Computed values

At the DFT (PBEsol) level, HfPtNi4 in F-43m shows an electronic density of states near the Fermi level (within about 0.4 eV) of 1.156 states/eV per atom.
At the HISS level, a (010) thin film of TaPd6Cu5 (thickness ≈ 12 Å, indexed as {110} in the underlying tetragonal cell, Ni substituted for the outermost Cu) shows a total magnetic moment per atom of 0.08 μB/atom.
At the DFT (PBEsol) level, a (100) thin film of BaCaZn (around 14 Å in thickness, indices relative to the ordered structure's axes, outermost Ca exchanged for Mg) shows a WF of 2.81 eV.
According to DFT (PBEsol), Fe at the Ti position in SrTiSi2O7 in Cmcm (1 of 4 replaced) has a total magnetic moment per cell of 4 μB and a maximum site-projected spin moment of 2.775 μB.